With HSE06-D3(BJ) on r²SCAN+rVV10 geometries, we obtain for a parallel bilayer of BN in Ab Ab stacking (layers pressed together at 8 GPa, registry given from bottom to top, anions as capital letters) (remark: not checked against measurements; sensitive to the layer spacing, which this method didn't relax) an energy (enthalpy) relative to Ab Bc stacking of 91.10 meV per unit cell.